{"formula": "V6OsBiSr4O22", "sg": "P1", "xc": "HSE06", "calculated band gap [eV]": 1.4}
{"formula": "SnTl2Li2Te4", "sg": "Fmm2", "xc": "DD-RSH-CAM with spin-orbit coupling", "calculated band gap [eV]": 1.0}
{"formula": "La2MgRhO6", "sg": "P21/c", "xc": "HSE06", "calculated band gap [eV]": 1.5}
{"formula": "mercuric tellurite (HgTeO3)", "sg": "P-1", "xc": "HSE06", "calculated band gap [eV]": 3.6}
{"formula": "Ag2SiS3", "sg": "P21/c", "xc": "evGW0", "calculated band gap [eV]": 2.9}
{"formula": "CuAu-type InMg", "xc": "r²SCAN", "calculated band gap [eV]": 0.0}
{"formula": "Pt3CoSi8", "sg": "Pm-3m", "xc": "LDA", "calculated band gap [eV]": 0.0}
{"formula": "oxalonitrile (C2N2)", "sg": "Pbca", "xc": "r2SCAN+rVV10", "calculated band gap [eV]": 4.8}